Simulation summary

hydroxylated monoclinic HfO2(-111) with terminal and bridging OH densities of 2.3 and 2.3 nm⁻² respectively, band of the O-H stretch of weakly hydrogen-bonded OH bonded to Al and Hf (one mode per cell) at the reacting site after the step O-H* + AlEt3 → O-AlEt2* + C2H6, in-plane cell area of 1.3 nm² | rev-vdW-DF2 (remark: the product may have lower forms) | average length of the stretching bonds 0.977 Å
tetragonal rutile tin dioxide, Mo_Sn, charge +1, spin 1/2, about D2h symmetry, nucleus: Sn with 6 O at 2.06 to 2.11 Å, 3.73 Å from the atom with the most spin, mean of 4 alike | PBEsol on HSE06 geometries | local spin population from Voronoi analysis 0.002 electrons